DFT results

GGA-PBEsol run on LaSb2FeO6 (R3, #146) (remark: doubtful) finished: electron effective mass m* = 6.83 m₀
RPBE run on Be2InN2Cl (P-6m2, #187), lattice parameters set to Be2YN2Cl values finished: electron effective mass m* = 0.26 m₀
GGA-PBE run on NaCuH2S2 (Pccm, #49) finished: electron effective mass m* = 0.34 m₀
GGA-PBE run on K2NaYF6 double perovskite finished: electron effective mass m* = 0.56 m₀
GGA-PBEsol run on Ge3Si11 (R3m, #160), uniaxial [0001] strain of +1% (remark: doubtful: the gap is so narrow that the bands may be inverted) finished: electron effective mass m* = 0.26 m₀
GFN1-xTB (tight binding) run on Ge3Si7 (Cm) (remark: doubtful) finished: electron effective mass m* = 0.36 m₀
r2SCAN meta-GGA run on Ba4PbSn5O15 (P4/mmm, #123) finished: electron effective mass m* = 0.22 m₀
rev-vdW-DF2 run on SbBN2 (P-3m1, #164), +4.5% uniaxial deformation along [0001], cell otherwise fixed finished: electron effective mass m* = 0.52 m₀
PBE+D3(BJ) run on GaAl2As3 (I-4m2), +2% uniaxial strain along [001] finished: electron effective mass m* = 0.09 m₀
MS2 run on TlPbBr3 (Pm-3m, #221) finished: electron effective mass m* = 0.63 m₀
GGA-PBE run on InScN2 (P-4m2) finished: electron effective mass m* = 0.26 m₀
PW91 run on KBiO2 (R-3m, #166) finished: electron effective mass m* = 0.34 m₀
vdW-DF run on SnCdGe2N4 (Cm, #8) (remark: doubtful: the gap is so narrow that the bands may be inverted) finished: electron effective mass m* = 0.43 m₀
GGA-PBEsol run on Ta3VO10 (Amm2, #38) (remark: doubtful) finished: electron effective mass m* = 1.31 m₀
DFT-LDA run on Rb4CrS4 (P-43m, #215) finished: electron effective mass m* = 1.27 m₀
optB86b-vdW run on BaSrZr2O6 (Amm2, #38), [010]–[001] shear strain: +1.5% finished: electron effective mass m* = 0.58 m₀
rSCAN run on Mg2CdZn3O6 (P3m1, #156) finished: electron effective mass m* = 0.26 m₀
PBE+D3 run on MgCdZn2Te4 (Pm, #6), -1.5% equibiaxial strain in (001) finished: electron effective mass m* = 0.10 m₀
GGA-PBE run on Pb2ZrTiO6 (Amm2, #38), -2.25% equibiaxial strain in (001) (remark: doubtful) finished: electron effective mass m* = 0.35 m₀
GGA-PBEsol run on Li2S (Pnma) finished: electron effective mass m* = 0.85 m₀
GGA-PBEsol run on AlInO3 (R3c), +0.8% biaxial strain in the (0001) plane finished: electron effective mass m* = 0.28 m₀
RPBE run on BaCa2Sb2 (P-3m1, #164) finished: electron effective mass m* = 0.52 m₀
GGA-PBE run on alpha-CdP2 finished: electron effective mass m* = 0.53 m₀
r2SCAN+D3(BJ) run on Ag2CO3 (C2/c, #15), lattice parameters set to K2CO3 values finished: electron effective mass m* = 0.59 m₀
r2SCAN+D3(BJ) run on 8H-SiC, uniaxial [0001] strain of -4.5% finished: electron effective mass m* = 0.38 m₀ [expt.: unstrained SiC (α, wurtzite, P63mc): electron mass 0.6 m_e]
GGA-PBEsol run on Mg2TiSiO6 (R-3, #148), ordering with R-3 symmetry, 100% of pairs unlike finished: electron effective mass m* = 1.90 m₀
PBE+D3(BJ) run on α-quartz SiO2, -1% equibiaxial strain in (0001) finished: electron effective mass m* = 0.49 m₀ [expt.: SiO2 (amorphous): electron mass 0.5 m_e (film, tunnelling effective mass, thermally grown thin oxide, Fowler-Nordheim tunnelling)]
DFT-LDA run on ZrSi2N4 (Pm, #6), uniaxial [010] strain of -1.2% (remark: doubtful: the k-points may have missed a band edge, or a crossing of bands) finished: electron effective mass m* = 1.09 m₀
r2SCAN meta-GGA run on Li2N2S3O3 (C2), -1% uniaxial strain along [100] finished: electron effective mass m* = 1.81 m₀
GGA-PBEsol run on Sr2TiPbO6 (P4/mmm, #123) finished: electron effective mass m* = 0.21 m₀
GGA-PBEsol run on Mg4SSeTe2 (P1, #1) finished: electron effective mass m* = 0.22 m₀
rSCAN run on CdSeMoO6, sheet, -1.5% biaxial strain in its plane finished: electron effective mass m* = 1.76 m₀